DFT results

At the r2SCAN+U, harmonic level, AlTiO5B (P21/c) shows an average phonon frequency (r2SCAN+U) of 519 cm-1, an E_ZPE (r²SCAN+U) of 96.6 meV/atom and a highest lattice vibrational frequency at the r2SCAN+U level of 1333 cm-1. According to r2SCAN+U+rVV10, harmonic, LiCuO2 (C2/m) has an average phonon frequency (r2SCAN+U) of 378 cm-1, a highest lattice vibrational frequency from r2SCAN with a Hubbard U correction of 726 cm-1, an E_ZPE (r²SCAN+U) of 70.3 meV/atom and a harmonic volumetric heat capacity at 298 K (dispersion-corrected r2SCAN+U) of 3.41 MJ/(m³·K).